crystal, system, method, remark, result
amorphous Al2O3 with 7.2 OH/nm², "reaction MoF6 → MoF5* + F* at a full inhibitor layer of ethanol (bound by EtOH + OH* → C2H5O* + H2O; 5.4 per nm²), 1.11 nm² periodic slab model", r2SCAN+rVV10, one patch of a glass that a learned potential made; the slab has a lower form, d(Mo–O) of the reacting pair at the TS 2.12 Å; d(F–Al) of the reacting pair at the TS 1.79 Å; d(Mo–F) of the reacting pair at the TS 2.34 Å; d(O–Al) of the reacting pair at the TS 1.88 Å
amorphous TiO2 with 4.1 OH/nm², "reaction MoCl5 → MoCl4* + Cl* at a full inhibitor layer of acetic acid (bound by AcOH + OH* → C2H3O2* + H2O; 4.1 per nm²), 1.46 nm² periodic slab model", r2SCAN+rVV10, one patch of a glass that a learned potential made, d(Mo–O) of the reacting pair at the TS 1.76 Å; d(Cl–Ti) of the reacting pair at the TS 2.26 Å; d(Mo–Cl) of the reacting pair at the TS 3.36 Å; d(O–Ti) of the reacting pair at the TS 2.17 Å
amorphous Si3N4 with 4.3×10¹⁴ cm⁻² NH2 and 4.3×10¹⁴ cm⁻² NH, "reaction [C5H7O2]* + Mo(MeCp)(CO)2(NO) → [C5H7O2]Mo(MeCp)(CO)(NO)* + CO (Mo(MeCp)(CO)2(NO) = dicarbonyl(methylcyclopentadienyl)(nitrosyl)molybdenum) at a full inhibitor layer of acetylacetone (enol) (bound by Hacac + NH2* → C5H7O2* + NH3; 3.4 per nm²), less one molecule per cell,, 1.16 nm² periodic slab model", r2SCAN+rVV10, an unconfirmed saddle; one patch of a glass that a learned potential made; the slab has a lower form, d(Mo–O) of the reacting pair at the TS 2.10 Å; d(Mo–C) of the reacting pair at the TS 2.21 Å
bare (110) face of molybdenum, "reaction [O]* + MoO2Cl2 → Cl* + [O]MoO2Cl* at a full inhibitor layer of butanoic acid (bound by nPrCOOH → C4H7O* + O* + ½ H2; 3.9 per nm²), 1.54 nm² periodic slab model", r2SCAN+rVV10, -, shorter reacting Mo–O bond distance at the saddle point 2.10 Å; longer of the two Mo-O distances involved in the reaction at the transition state 2.97 Å; shorter reacting Mo–Cl bond distance at the saddle point 2.32 Å; longer of the two Mo-Cl distances involved in the reaction at the transition state 4.42 Å
bare C54-TiSi2(001), "reaction MoO2Cl2 → MoOCl2* + O* at a full inhibitor layer of aniline (bound by aniline → C6H6N* + H*; 4.5 per nm²), 1.57 nm² cell", r2SCAN+rVV10, the slab has a lower form, d(Mo–O) of the reacting pair at the TS 2.64 Å; d(O–Ti) of the reacting pair at the TS 2.06 Å
amorphous SiO2 with 4.1 OH per nm², "reaction Mo(CO)6 → Mo(CO)5* + CO at a full inhibitor layer of CF3COOH (bound by CF3COOH + OH* → C2O2F3* + H2O; 3.4 per nm²), less one molecule per cell,, 1.45 nm² cell", r2SCAN+rVV10, one patch of a glass that a learned potential made; the slab has a lower form, d(Mo–O) of the reacting pair at the TS 2.97 Å; d(Mo–C) of the reacting pair at the TS 3.17 Å
pristine TiN(100), "reaction [C5H7O2]* + Mo(C6H6)2 → [C5H7O2]Mo(C6H6)* + C6H6 at a full inhibitor layer of acetylacetone (enol) (bound by Hacac → C5H7O2* + ½ H2; 3.4 per nm²), 1.78 nm² periodic slab model", r2SCAN+rVV10, a spectator ligand has slipped on or left its metal; an unconfirmed saddle, d(Mo–O) of the reacting pair at the TS 2.22 Å; shortest of the 6 reacting Mo–C distances at the transition state 2.25 Å; longest reacting Mo–C distance at the TS (of 6) 3.44 Å
amorphous HfO2 with 6.7 OH/nm², "reaction [C5H7O2]* + MoCl5 → Cl* + [C5H7O2]MoCl4* at a full inhibitor layer of acetylacetone (enol) (bound by Hacac + OH* → C5H7O2* + H2O; 3.3 per nm²), less one molecule per cell,, 1.19 nm² periodic slab model", r2SCAN+rVV10, its electronic state is in doubt; one patch of a glass that a learned potential made, d(Mo–O) of the reacting pair at the TS 2.00 Å; d(Cl–Hf) of the reacting pair at the TS 2.85 Å; d(Mo–Cl) of the reacting pair at the TS 3.76 Å